PET-MAD-S 1.6 (machine-learned potential) run on Sn3P4 in P63/m finished: elastic stiffness coefficient c44 = 16.32 GPa
PBEsol run on TiTl2F6 in P-3m1 finished: calculated band-gap energy = 3.70 eV